According to HSE06, Ta₄ZnC₂P (P6̄m2, #187) has a density of states within about 0.2 eV of the Fermi level of 0.244 states/eV per atom, a shear modulus (Hill average) of 145.3 GPa, a Young's modulus (Hill average) of 353.0 GPa, an elastic constant C11 of 403.2 GPa, an elastic constant C12 of 100.0 GPa and an elastic constant C13 of 129.6 GPa.
According to PBEsol, Zr2AuAg (Cmmm) has a density of states within about 0.2 eV of the Fermi level of 0.975 states/eV per atom, a mean Fermi velocity of 5.187 10⁵ m/s, a shear modulus (Hill average) of 40.94 GPa, a Young's modulus (Hill average) of 111.2 GPa, a Drude plasma energy (mean over directions) of 6.743 eV and a resistivity times mean free path, ρλ (mean over directions) of 6.506 10⁻¹⁶ Ω m².